Simulation summary

Pd4CuIn3 (P4/mmm, #123), Cd incorporated on the Pd sublattice (Cd_Pd) (8-fold site), 1 in every 16 substituted; TM (remark: doubtful: it includes the strain energy of another functional's geometry); energy of substitution: 1.71 eV
NaSnF2Br (P21/m, #11); HSE12s; calculated Eg (direct): 4.200 eV
KBiTe2 (R-3m), (11-20) surface, 9.0 Å film; TM; electron affinity (EA): 3.04 eV
Ti2In5 (P4/mbm, #127); v2-sregTM; DOS within ~0.4 eV of EF: 0.671 states/eV per atom
Ba6Ga5N (R-3c, #167); HSE; DOS within ~0.4 eV of EF: 0.416 states/eV per atom
Hf8Ru2CoRh (I4/mmm); MACE-MPA-0 (machine-learned potential); K0: 152 GPa
Ta2W3S10 (Cm, #8), 2D sheet, 1-layer; r²SCAN (remark: doubtful: it includes the strain energy of another functional's geometry); ΔHf: -1.02 eV/atom
chalcopyrite CuBSe2; r²SCAN; elastic constant C44: 69.25 GPa; isotropic Poisson ratio (VRH): 0.266; polycrystalline longitudinal sound velocity: 5.465 km s⁻¹; isotropic aggregate VS: 3.088 km s⁻¹; Debye temperature from elastic wave velocities: 398.4 K
BaSrSi3 (Amm2, #38); r²SCAN; DOS within ~0.4 eV of EF: 0.449 states/eV per atom
HfSn3S4Se4 (Cm, #8); MACE-MPA-0+D3(BJ) (machine-learned potential); ΔHf: -0.72 eV/atom
Pd2NiSb6 (P-31m, #162); WC; calculated energy band gap: 0.00 eV
Fe3Ni2Pt4 (Imm2, #44); EAM (force field); isotropic aggregate VS: 1.816 km s⁻¹; Debye temperature from elastic wave velocities: 263.1 K
TaVO5 (P4/n, #85), (100) facet, slab thickness = 10.2 Å; WC (remark: doubtful: the cell's symmetry or starting geometry may have kept it from a lower structure); calculated energy band gap: 1.42 eV
Al7As5Sb2 (R3m, #160), neutral As vacancy (V_As) (site 3 of 5), 42-atom simulation cell; r²SCAN; mean outward NN displacement Δr around the defect: -0.208 Å; largest displacement of a host atom: 0.499 Å
A15 Nb3Sb, neutral Nb vacancy (V_Nb), Sb-rich limit, 32-atom supercell; GGA-PBEsol; defect formation enthalpy ΔHf: 2.20 eV
C15 LuRh2, Pt incorporated on the Rh sublattice (Pt_Rh), 1 in every 16 substituted; mBEEF (remark: doubtful: it includes the strain energy of another functional's geometry); energy of substitution: -0.64 eV
rhombohedral BTO (R3m, #160), Lu incorporated on the Ba sublattice (Lu_Ba), 1 in every 9 substituted; r²SCAN; cell length a: 5.657 Å; c: 6.949 Å; atomic volume change ΔΩ/Ω0: -0.960 %
ScZnIn2, (001) slab, approximately 7 Å in thickness, {0001}-oriented in the parent hexagonal frame, magnesium in place of the outermost indium; WC; DOS within ~0.2 eV of EF: 0.756 states/eV per atom
PtCuAl6 (Pmmm, #47), Cd incorporated on the Al sublattice (Cd_Al) (site 1 of 3), 1 in every 24 substituted; GGA-PBEsol (remark: doubtful); energy of substitution: 0.67 eV
Zr2PtPdAlGa (Amm2, #38); r²SCAN; mean separation ⟨d⟩ between aluminum and its 11 closest neighbors: 2.875 Å
ordered W0.2Mo0.8Ge2 (Fmmm, #69), (001) facet, slab thickness = 11.7 Å; HSEsol; calculated energy band gap: 0.00 eV
Fe4Co3PtNi2 (Amm2, #38), neutral Pt vacancy (V_Pt), 50-atom supercell, referenced to the pure elements; r²SCAN (remark: doubtful: it includes the strain energy of another functional's geometry); defect formation enthalpy ΔHf: 1.84 eV
Cd2Zn4S3Se3 (P3m1, #156), neutral S vacancy (V_S) (site 3 of 3), 48-atom simulation cell; HSE; calculated widest gap in the density of states around EF: 1.904 eV; calculated gap between the highest occupied and lowest unoccupied levels: 1.904 eV
TaAl7 (Fm-3m), neutral Al-on-Ta antisite, 64-atom cell, Al-rich; optB88-vdW (remark: doubtful: it includes the strain energy of another functional's geometry); defect formation enthalpy ΔHf: -0.46 eV
Ga2SnTe (I-42d, #122), (110) facet, slab thickness = 6.5 Å; HLE16; ionization energy: 5.34 eV
Au6GeBi2 (P-3, #147); HSE12s; DOS within ~0.4 eV of EF: 0.285 states/eV per atom
W2MoS4Te2 (Cm), sheet, 2 layers; r²SCAN+D3(BJ); average electron effective mass: 0.54 mₑ
RuCoNiAl3 (P3m1); r²SCAN; DOS within ~0.4 eV of EF: 0.414 states/eV per atom
Sn4S3Se2Te3 (Cm, #8); GGA-PBEsol; DOS within ~0.4 eV of EF: 0.259 states/eV per atom
Ga3Al2B3P8 (P222), neutral B vacancy (site 3 of 3), 32-atom cell, from the pure elements; r²SCAN+SOC; defect formation enthalpy ΔHf: 3.33 eV
Ti3SiO (Cmcm), F substituting for O, 1 in 6; r²SCAN; DOS within ~0.4 eV of EF: 0.489 states/eV per atom
LaZnRhGe2 (I-4m2); BEEF-vdW (remark: doubtful: it includes the strain energy of another functional's geometry); ΔHf: -0.64 eV/atom